Computed values

- ordered Ta0.5Nb0.5Ru (P4/mmm), (001) plane strained biaxially by +1.6%: optB88-vdW average volume per atom 16.3 Å^3/atom